- orthorhombic VLaSr2O6 [#36]: r²SCAN minimum site-exchange energy of two unlike atoms 0.57 eV